Calculations on the electron-attachment-induced fragmentation of vapor-phase AlCl2(OCH2CF3) into AlCl(OCH2CF3)⁻ and neutral Cl with CCSD(T)//ωB97X-D3(BJ) (remark: not checked against measurements) yield a thermochemical threshold energy at 0 K of 2.75 eV.
Calculations on the gas-phase ion-pair formation e⁻ + Y(OMe)3 → Y(OMe)2⁺ + OCH3⁻ + e⁻ with CCSD(T)//ωB97X-D3(BJ) (remark: not checked against measurements) yield a thermochemical threshold energy at 0 K of 8.76 eV.
Calculations on the gas-phase dissociative electron attachment e⁻ + Y(OH)(OiPr)2 → Y(OiPr)2⁻ + OH with PBE0-D3(BJ)//ωB97X-D3(BJ) (remark: not checked against measurements) yield a thermochemical threshold energy at 0 K of 4.33 eV.
Calculations on the gas-phase dissociative electron attachment e⁻ + Pt(vtms)(CO)2 → Pt(CO)2⁻ + SiMe3(vinyl) (vtms: vinyltrimethylsilane) with ωB97M-V//ωB97X-D3(BJ) (remark: not checked against measurements) yield a thermochemical threshold energy at 0 K of 0.48 eV.